aqueous cleavage of the Si-O bond of Si(OH)3-OC(O)CH3 (a cluster model of deposited SiO2) by water (helped by H3PO4), explicit solvation by 3 further H2O, 1 mol dm⁻³ etchant, by an associative mechanism
functional: ωB97M-V/C-PCM//B3LYP-D4
remark: this method missed its lab check; in ωB97M-V/SMD it lies below a neighboring minimum, so is no barrier from that side
Gibbs energy of the second transition state relative to the separated reactants (H transfer, 25 °C): 40.3 kJ/mol

isolated In adatom on Ta(110)
functional: r2SCAN+rVV10
distance to the nearest Ta atom (at the easiest hop's saddle): 2.88 Å
height above the clean surface's outermost atom (at the easiest hop's saddle): 2.43 Å
Bader charge (at the easiest hop's saddle): 0.00 e
magnitude of its Hirshfeld spin moment (at the easiest hop's saddle): 0.20 μB